Formula & Case & Theory & Average effective coordination number of Tb & Average first-shell bond length of Tb [Å] & Average effective coordination number of Hf & Average first-shell bond length of Hf [Å] & Average effective coordination number of Zr & Average first-shell bond length of Zr [Å] \\
\hline
antipolar orthorhombic Pbca Hf$_{0.5}$Zr$_{0.5}$O$_{2}$ with a terbium cation fraction of 12.5% and a compensating oxygen-vacancy concentration of 3.12% of O sites & stress-free, one quasi-random Hf14Zr14Tb4O62 cell & r2SCAN+rVV10 & 6.7 & 2.305 & 6.6 & 2.125 & 6.6 & 2.143 \\